DFT results

monoclinic ordered In₀.₁₂₅Al₀.₈₇₅N [Cm, #8], Al-site Na, an ordered alloy, on the 2a site with 4 N neighbours at a mean 1.91 Å
functional: DD-RSH-CAM
remark: this charge state isn't settled
distance from the Na atom to its nearest neighbour, N (charge -2): 2.20 Å
displacement of the Na atom from the lattice site (charge -2): 0.04 Å

orthorhombic silicon carbodiimide nitride [Aea2, #41], C-site Na
functional: r²SCAN
remark: this charge state isn't settled
distance from the Na atom to its nearest neighbour, N (charge +3): 2.44 Å
displacement of the Na atom from the lattice site (charge +3): 2.79 Å
distance from the Na atom to its nearest neighbour, N (charge +2): 2.52 Å
displacement of the Na atom from the lattice site (charge +2): 2.30 Å
distance from the Na atom to its nearest neighbour, N (charge +1): 2.39 Å
displacement of the Na atom from the lattice site (charge +1): 2.53 Å

monoclinic ordered Ga₀.₁₂₅Al₀.₈₇₅N [Cm, #8], Na interstitial defect, an ordered alloy
functional: HSE
remark: this charge state isn't settled
distance from the Na atom to its nearest neighbour, N (charge -1): 2.21 Å

wurtzite indium nitride [P6₃mc, #186], Na interstitial defect
functional: r²SCAN
distance from the Na atom to its nearest neighbour, N (charge +1): 2.28 Å